Benchmark for Cd2Sb2O7 (Fd-3m)

### Lattice constant a
| source | value | notes |
|---|---|---|
| DFT-PBE | 10.45 Å | calculated |
| DFT-PBEsol | 10.33 Å | calculated |
| DFT (r2SCAN) | 10.3 Å | calculated |
| experiment | 10.18 Å | cubic, romeite type |